r²SCAN+rVV10 run on tin molybdenum telluride (SnMo6Te6) (C2/m) finished: electronic density of states at the Fermi level N(EF) = 0.13 per eV per atom
r²SCAN run on hafnium aluminum germanide (Hf2AlGe4) (P-4m2) finished: electronic density of states at the Fermi level N(EF) = 0.27 per eV per atom
r²SCAN run on vanadium iron silicide (VFe3Si2) (P-3m1) finished: electronic density of states at the Fermi level N(EF) = 0.25 per eV per atom
r²SCAN run on LaPt2Au3 intermetallic (Imm2) finished: electronic density of states at the Fermi level N(EF) = 0.18 per eV per atom
r²SCAN run on Nb2V5W4 (P-1) finished: electronic density of states at the Fermi level N(EF) = 1.00 per eV per atom
r²SCAN run on YThPd2 (Amm2) finished: electronic density of states at the Fermi level N(EF) = 0.88 per eV per atom
r²SCAN run on BaMgAl intermetallic (C2/m) finished: electronic density of states at the Fermi level N(EF) = 0.66 per eV per atom
r²SCAN run on Hf4In5Ga2 intermetallic (P2/m) finished: electronic density of states at the Fermi level N(EF) = 0.35 per eV per atom
r²SCAN run on Ag6Zn4Al intermetallic (Cmcm) finished: electronic density of states at the Fermi level N(EF) = 0.22 per eV per atom
r²SCAN run on Ce2Ru2Sn intermetallic (Cmmm) finished: electronic density of states at the Fermi level N(EF) = 0.70 per eV per atom
r²SCAN+rVV10 run on Mn3CrSe8 (R-3m) finished: electronic density of states at the Fermi level N(EF) = 0.27 per eV per atom
r²SCAN run on AsCTa2 (R3m) finished: electronic density of states at the Fermi level N(EF) = 0.42 per eV per atom
r²SCAN run on La2Pd4BiAs3 (P-4m2) finished: electronic density of states at the Fermi level N(EF) = 0.59 per eV per atom
r²SCAN run on tantalum molybdenum antimonide (Ta6Mo5Sb) (Immm) finished: electronic density of states at the Fermi level N(EF) = 0.46 per eV per atom
r²SCAN run on Pd4Cu5As (C2/m) finished: electronic density of states at the Fermi level N(EF) = 0.33 per eV per atom
r²SCAN run on TmPdAl intermetallic (Pnma) finished: electronic density of states at the Fermi level N(EF) = 0.39 per eV per atom